Calculated properties

[PBEsol + Landauer transport] N at the (10-12)[1-210] symmetric tilt grain boundary in hcp Ru, interstitial solute, areal density 1.46 nm⁻² (remark: the same calculation in r2SCAN missed its lab check on pure metals' clean boundaries; may not be converged): increase in resistance-area product over the clean boundary = -0.035 fΩ m², RA product = 0.509 fΩ m², R̄ = 46.9 %, conductance per area from the Landauer formula = 0.9212 ×10¹⁵ S/m²